Computed values

crystal  symmetry  case  method  remark  result
free-standing ZrO<sub>2</sub> slab (parent phase: polar orthorhombic Pca21, orientation: (111), cation layers: 5)  -  polar axis c, with 2 H2O taken up on each face and 1 × (H⁺ taken off on the positive face and H⁺ added on the negative face) per 46 Å² cell  r²SCAN+rVV10  not checked against measurements  ⟨M–O⟩ bond length of 3-coordinated O at the positive polar (P⁺) termination 2.17 Å; average q<sub>Bader</sub> of O bound to 3 cations (P+ face) -1.32 e; ⟨M–O⟩ bond length of 4-coordinated O at the positive polar (P⁺) termination 2.19 Å; average q<sub>Bader</sub> of O bound to 4 cations (P+ face) -1.34 e; d<sub>avg</sub>(OH–cation) for 2-fold coordination at the positive polar surface 2.25 Å; Bader charge averaged over OH species bonded to 2 cations at the surface with positive bound charge -0.71 e
Mo(CH2CHCH2)Cp adsorbed on Mo(110)  -  -  RPBE//rev-vdW-DF2  the same calculation in rev-vdW-DF2 missed its lab check  formation energy (reference species: Mo(s), CH<sub>4</sub>(g), H<sub>2</sub>(g)) 8.80 eV
gaseous SnCp  -  name: (cyclopentadienyl)tin  ωB97M-V//ωB97X-D3(BJ)  -  Sn 5p AO contribution to the excess-electron MO (rearranged anion) 91 %; C 2p AO contribution to the excess-electron MO (rearranged anion) 8 %; √⟨r²⟩ for the orbital holding the added electron in the rearranged anion 2.3 Å
gas-phase CF<sub>3</sub>NO fragmenting into CF<sub>3</sub>N and atomic oxygen  -  parent molecule: trifluoronitrosomethane  B2GP-PLYP-D3(BJ)//ωB97X-D3(BJ)  not checked against measurements  bond cleavage energy at 0 K 4.84 eV
bcc-Mo(110)/hcp-Ti(0001)/bcc-Mo(110) trilayer with 4 atomic layers of Ti  -  listed from the bottom up, matched at 15:14:15 surface cells, strained by up to 0.9%, close-packed rows parallel  DFT-PBEsol  the same calculation in r2SCAN missed its lab check; an idealized interface  work of adhesion between the Ti and the upper Mo 5.12 J/m2
cluster of 2 Co atoms on Cu(100)  -  lowest form found, unreacted with the surface  RPBE  the same calculation in r2SCAN+rVV10 missed its lab check  island binding energy per atom with respect to well-separated adatoms (> 0 if bound) 0.34 eV; E<sub>detach</sub> (one atom to an isolated adatom) 0.67 eV; formation energy per metal atom (reference: bulk metal) 1.40 eV; mean adsorption energy per atom relative to free atoms (positive = exothermic) 2.95 eV
α-aluminum oxide  R-3c  point defect C<sub>Al</sub>, charge +3, spin 1, about C1 symmetry, nucleus: Al with 6 O at 1.83 to 1.99 Å, 1.85 Å from the atom with the most spin  r²SCAN on HSE06 geometries  the isotropic part lacks core polarization  ²⁷Al isotropic hyperfine coupling constant -12.6 MHz; ²⁷Al dipolar hyperfine coupling b (A<sub>∥</sub> = a<sub>iso</sub> + 2b) 0.49 MHz
gas-phase reaction [BMe2(NEtMe)]2 → 2 BMe2(NEtMe)  -  -  r²SCAN-D4//PBE0-D3(BJ)  not checked against measurements  enthalpy of dissociation at 298 K 25.3 kJ/mol
NiAl (nickel monoaluminide)  Pm-3m  diffusion of interstitial Ar, at the highest saddle for diffusion in three dimensions, Ar next to 2 Ni and 3 Al, host Al displaced off the lattice sites  DFT (r2SCAN)  -  energy ħω of the lower of the two Ar modes transverse to the diffusion path (frozen lattice) 38 meV; higher vibrational energy ħω of Ar perpendicular to the migration path (host atoms fixed) 41 meV
gas-phase dissociation SnF4(CO)⁺ (in loosely held pieces) → SnF3(CO) + F⁺  -  -  ωB97M-V//ωB97X-D3(BJ)  not checked against measurements; DFT may falsely share the charge between the ion's pieces  0 K dissociation energy 9.69 eV
Si<sub>28</sub>B<sub>24</sub>N<sub>54</sub>C<sub>8</sub>H<sub>10</sub> model of amorphous SiBCN with 8 at.% hydrogen  -  reaction B-N + NH3 → B-NH2 + H-N of one molecule with one B-N bond, at one 1.45 Å bond picked as typical, with the attacked B bonded to 2 N and 1 C, and the leaving N to 1 B and 2 Si at angles of 104° and 116° to the bond  r²SCAN+rVV10  the glass is a bond-switching model; other bonds change too; this glass's gap and easiest reactions may be those of defects; the attacked bond doesn't fully break  ZPE correction to ΔE<sub>rxn</sub> (relative to the separated gas molecule and glass) 0.20 eV
Mo-O bond breaking by HF<sub>2</sub>⁻(aq) in MoO<sub>3</sub> modeled as a MoO<sub>2</sub>(OH)-OMoO<sub>2</sub>OH cluster  -  3 further explicit waters, etchant at 1 mol/L, a path on which the metal first binds the new group  ωB97M-V/SMD//B3LYP-D4  this method missed its lab check; the change with temperature is unreliable; rough, as its top isn't a saddle; the metal has fewer neighbors than in many solids, so may react far more easily than its film; the metal may hold too few waters; ωB97M-V's barriers on metals are below measured ones; forms with a further bridge, which can be much lower, were left out  free energy of activation ΔG<sub>act</sub> (80 °C, max. rise from reactants or any prior minimum) 42.7 kJ/mol; log10 k (Eyring, per bond, k in s⁻¹, 80 °C, 1 M etchant) 6.6